Calculated properties

HSE06 gives Nb3TeI3Cl4 in P3m1 a calculated band gap of 1.57 eV.

r2SCAN+rVV10 gives monoclinic SrHI2 in C2/m a calculated band gap of 4.26 eV.

r2SCAN gives tetragonal Fe4Pd5 intermetallic in I4/mmm a calculated band gap of 0.00 eV.

r2SCAN gives trigonal RbIrIO6 in P312 a calculated band gap of 0.41 eV.